Calculated properties

m-phase ZrO₂ (P21/c), Ge dopant at 6.25% of cation sites, non-charge-compensated O vacancies at 3.12% of O sites (zero stress, one Zr₃₀Ge₂O₆₂ special quasirandom structure (SQS)) was studied in r2SCAN (remark: not checked against measurements), where its energy above the polar orthorhombic phase (Pca2_1) equals -30.8 meV per formula unit.
Within transition-state theory on HSE06-D3(BJ)//r2SCAN+rVV10, the etch step (*Si)SiHCl2 + HF(g) → *SiH + SiHCl2F(g) (HF breaking the last Si-Si back bond) on Si(111):H (1 H per top Si) (A_cell = 1.15 nm²) (remark: r2SCAN+rVV10 missed its lab check on barriers) is found to have a log10 of the rate of passage through the TS in s⁻¹ per free site from the gas-phase reactant at 1 Torr and 25 °C of -20.8, a log10 of the rate of passage through the TS in s⁻¹ per free site from the gas-phase reactant at 1 Torr and 250 °C of -10.7, a log10 of the rate of passage through the TS in s⁻¹ per free site from the gas-phase reactant at 1 Torr and 600 °C of -5.3, a base-10 logarithm of the first-order rate constant in s⁻¹ for reaction of the adsorbed reactant at 25 °C of -14.6 and a base-10 logarithm of the first-order rate constant in s⁻¹ for reaction of the adsorbed reactant at 250 °C of -3.4.
the reaction Ru(CH3NC(CH3)NCH2)* → Ru* + CH3NC(CH3)NCH2* on Ru/Si-terminated CsCl-type RuSi(110) was studied in optB88-vdW//rev-vdW-DF2 (remark: the same calculation in rev-vdW-DF2 missed its lab check; the saddle is mainly another motion than the bond's breaking), where its activation energy from the adsorbed reactant equals 1.39 eV.
Within PBE0-D3(BJ)/SMD//B3LYP-D4, the aqueous-phase Ge–O bond-breaking reaction between H₃PO₄ and GeH₃-OH (extra explicit waters: 3, etchant: 1 M, mechanism: associative) (remark: this method missed its lab check; a structure keeps a stray imaginary mode) is found to have a ΔG of the product complex vs. separated reactants (25 °C) of -7.9 kJ mol⁻¹.
gaseous RuMeF2 (name: difluoro(methyl)ruthenium) was studied in ωB97M-V//ωB97X-D3(BJ), where its energy change on structural relaxation of the anion after vertical electron attachment equals -0.11 eV.
Within one-shot HSE06 on r2SCAN+rVV10 orbitals and geometries, the 5-cation-layer free-standing (111) slab of cubic P4̄3m ZrO₂ (O → NH substitution, 2 per 45 Å² on each side) (remark: not checked against measurements; the film left that phase as it relaxed, and what it became depends on the search) is found to have an area-normalized excess energy ΔE/2A (average of both faces, relative to the crystal and free NH₃ and H₂O at 0 K) of 1.728 J/m2 and an E_rel w.r.t. bulk monoclinic P21/c, NH₃(g) and H₂O(g) at 0 K of 613.2 meV per cation.
the Si–N bond-breaking reaction between HF₂⁻ and a cluster mimicking silicon nitride (SiF₃-NHSi(OH)₃) under aqueous conditions (extra explicit waters: 3, etchant: 1 M, mechanism: associative) was studied in ωB97M-V/SMD//B3LYP-D4 (remark: this method missed its lab check), where its electronic energy of the pre-reaction complex with respect to the separated reactants equals -60.4 kJ mol⁻¹, its ΔE_el (separated reactants → INT1 adduct) equals -105.7 kJ mol⁻¹, its electronic energy of TS2 (H transfer) relative to the separated reactants equals -75.9 kJ mol⁻¹, its relative electronic energy of the second intermediate (adduct, separated reactants set to zero) equals -102.1 kJ mol⁻¹, its ΔE‡_elec (separated reactants → TS3, Si–O bond formation) equals -94.2 kJ mol⁻¹ and its electronic energy of INT3 (adduct) relative to the separated reactants equals -151.1 kJ mol⁻¹.
Within transition-state theory on rev-vdW-DF2//r2SCAN+rVV10, the reaction MoCl4* + H2 → MoHCl3* + HCl on a-HfO₂ (6.7 OH/nm²) after dissociative adsorption of MoCl₅ into MoCl₄* and Cl* (at a gas pressure of 10 Pa, in a 1.19 nm² simulation cell) (remark: not checked against measurements; one patch of a glass that a learned potential made) is found to have an Arrhenius E_a of the reaction from the adsorbed state at 250 °C of 1.06 eV, a lg(k/s⁻¹) for the reaction starting from the adsorbed state, 250 °C of 0.4, a log10 of the backward rate constant (s⁻¹) at 250 °C of 10.7, an Arrhenius activation energy for desorption of the gaseous product at 250 °C of 0.36 eV, a log10 k in s⁻¹ for the product desorption step at 250 °C of 11.6 and a log10 of the reaction probability per surface collision at 250 °C of -13.3.
An In atom (bonded to 5 O; 2.83 Å from the defect) at interstitial H (charge +1; as a hydroxyl; nearest metals Zn at 2.2 Å, Ga at 2.4 Å, Zn at 2.4 Å, In at 2.6 Å and In at 2.8 Å) in amorphous In-Ga-Zn-O (In:Ga:Zn = 2:1:1) was studied in r2SCAN (remark: not checked against measurements; a learned potential made the glass; without the cell's charged background, about 0.2 eV higher per unit of positive charge; with the core hole its sign may differ), where its initial-state indium 1s core-electron binding energy minus its mean value in the film without defects equals 0.34 eV and its ΔE_B(In 1s, initial state) with respect to the same site in the defect-free cell equals 0.14 eV.
Within ωB97M-V/SMD//B3LYP-D4, the aqueous cleavage of the Ge-O bond of GeCl2(OH)-OGeH3 (a cluster model of GeO2) by HF (3 further explicit waters, etchant at 1 mol/L, associative path) (remark: this method missed its lab check) is found to have a Gibbs free energy of the reactant complex relative to the separated reactants at 25 °C of 20.2 kJ mol⁻¹, a free energy of TS1 with respect to the isolated reactants at 25 °C (Ge–F formation with 2 H transfers) of 31.8 kJ mol⁻¹, a relative free energy ΔG of the adduct IM1 at 25 °C (separated reactants taken as zero) of 17.0 kJ mol⁻¹, a ΔG of TS2 vs. separated reactants (H transfer, 25 °C) of 18.2 kJ mol⁻¹, a ΔG of the second intermediate vs. separated reactants (adduct, 25 °C) of 17.9 kJ mol⁻¹ and a ΔG of the product complex vs. separated reactants (25 °C) of 18.5 kJ mol⁻¹.
gaseous Rh(iPr-amd)⁺ (doublet, cation of: (N,N'-diisopropylacetamidinato)rhodium) was studied in r2SCAN-D4//ωB97X-D3(BJ), where its ΔE_elec (quartet − doublet) equals 0.49 eV.
one absorbed water molecule (undissociated or split into a hydroxyl pair) in an amorphous oxide with cation ratio In:Ga:Zn = 5:1:6 (at a site beside a void where it rests at charge 0 as two hydroxyls, with O bonded to Zn at 2.09 Å, In at 2.27 Å, In at 2.30 Å, and O bonded to Zn at 1.96 Å, Zn at 2.05 Å, Zn at 2.23 Å) was studied in HISS (remark: a learned potential made the glass; not checked against measurements, and a related check on crystals missed; one site in one model; includes a lasting rearrangement of the glass), where its total energy of the two-hydroxyl configuration minus that of the molecular configuration equals -0.23 eV.
Within r2SCAN + Boltzmann transport with electron-phonon scattering, Li₂PdGa (F4̄3m, cubic) (remark: this method missed its lab check) is found to have a phonon-limited electrical resistivity at 295 K of 8.66 μΩ·cm and a λ_mfp at 295 K, from ρλ/ρ_e-ph of 9.54 nm.
w-Al₀.₆₇Sc₀.₃₃N:Lu with Lu at 16.7% of cation sites (zero stress, one Al₂₄Sc₁₆Lu₈N₄₈ special quasirandom structure (SQS)) was studied in r2SCAN+rVV10, where its mean net Bader charge of Al equals 2.49 e, its mean net Bader charge of Sc equals 1.88 e, its mean net Bader charge of Lu equals 1.93 e and its mean net Bader charge of N equals -2.19 e.
Within r2SCAN, a Zn atom (bonded to 3 O; to 4 O without the defect; 2.58 Å from the defect) at an O vacancy (charge 0; the missing O was bonded to 2 In and 2 Zn; nearest metals In at 2.0 Å, In at 2.2 Å, Zn at 2.6 Å, Zn at 3.1 Å and In at 3.7 Å) in amorphous In-Ga-Zn-O (In:Ga:Zn = 2:1:2) (remark: such values missed their lab check; a learned potential made the glass; it may ionize in a larger cell; the sign means little, as η is near 1) is found to have a ⁶⁷Zn NQCC (C_Q) of -44.4 MHz and an asymmetry parameter η of the electric field gradient tensor of 0.98.
the dissociation of adsorbed Co(CH₂CHCH)(CO)₃ into adsorbed Co(CO)₃ and CH₂CHCH on the Si-terminated CoSi₂(111) surface was studied in rev-vdW-DF2 (remark: this method puts whole depositions too far uphill), where its reaction energy at infinite separation of the adsorbed species equals -0.46 eV.
Within HSE06, hydrogen interstitial near the heterointerface of an amorphous ZrO₂ film on amorphous Al₂O₃ (distance to interface 1 = 3.3 Å, in a-ZrO₂, CN(O) = 1 at q = +1, CN(Zr) = 2 at q = -1) (remark: one site in one model) is found to have a net spin moment of the cell at charge -1 of 0.00 μB, a shortest bond length of the H atom, to Zr, charge state -1 of 2.147 angstrom and an IAO partial charge on H (charge state -1) of -0.32 e.
cleavage of hydrogen from surface-bound CH₃O, with HCHO and H both staying adsorbed, on tetragonal WSi₂(112) terminated by silicon was studied in r2SCAN+rVV10//rev-vdW-DF2 (remark: the same calculation in rev-vdW-DF2 missed its lab check), where its activation energy from the adsorbed reactant equals 1.82 eV.
Within r2SCAN, the Σ13 (320)[001] symmetric tilt grain boundary in rutile TiO2 (remark: not checked against measurements; may depend on the cell's size) is found to have an ideal fracture energy referenced to plain, relaxed crystal surfaces of 1.50 J/m2.
An ordered monolayer of the thiol C18H38S (R-SH → RS* + ½ H2, R = octadecyl) on bare Ag(111) (4.63 molecules per nm², 1 per cell) was studied in rev-vdW-DF2 (remark: without the metal adatoms that real thiolates bind), where its gauche defect count of the molecular tails equals 0 per cell, its ⟨N_bonds⟩ (molecule–surface) equals 2 per molecule and its mean bonding distance between sulfur in the molecule and silver in the surface equals 2.53 angstrom.
Within ωB97M-V/SMD//B3LYP-D4, the aqueous cleavage of the Si-Si bond of Si(SiH3)F2-SiH3 (a cluster model of silicon) by HF (no further explicit waters, etchant at 1 mol/L, direct path with no adduct) (remark: this method missed its lab check; the change with temperature is unreliable) is found to have a Gibbs free energy barrier at 80 °C (largest rise from the reactants or any preceding minimum) of 170.3 kJ mol⁻¹ and a log10 k (Eyring, per bond, k in s⁻¹, 80 °C, 1 M etchant) of -12.3.
Within LC-ωPBE-D3(BJ)/SMD//B3LYP-D4 with no outer waters, the substitution of C₆H₅N₃ for H₂O in aqueous [Zn(H₂O)₆]²⁺ to form [Zn(C₆H₅N₃)(H₂O)₅]²⁺ (ligand, in any protonation state: benzotriazole) (remark: the same calculation in ωB97M-V/SMD missed its lab check; the method's mean absolute error on like measurements is 8.8 log units) is found to have a log10 of the association constant at 25 °C of 0.7.
Within scalar-relativistic r2SCAN, a neutral C atom interacting with a neutral K atom in vacuum (pair potential normalized to the Coulomb repulsion of the bare nuclei, lowest electronic state obtained) (remark: not checked against measurements) is found to have a Coulomb screening factor for atoms 0.8 Å apart of 0.0355, a Coulomb screening factor for atoms 0.9 Å apart of 0.0237, a Coulomb screening factor for atoms 1 Å apart of 0.0159, a Coulomb screening factor for atoms 1.1 Å apart of 0.0109, a Coulomb screening factor for atoms 1.2 Å apart of 0.00761 and a Coulomb screening factor for atoms 1.3 Å apart of 0.00545.
a Si dangling bond (backed by two Ge and one O) with added SH near the interface of HfO2/SiO2 on Si0.75Ge0.25(001) strained to Si (depth 0.4 Å in Si₀.₇₅Ge₀.₂₅, interface 4 = lower (001) Si₀.₇₅Ge₀.₂₅ face meeting SiO₂) was studied in HISS (remark: one site in one model; shallow levels aren't counted; a lower structure may be missing), where its charge state stable throughout the band gap of Si₀.₇₅Ge₀.₂₅ equals 0.00 e.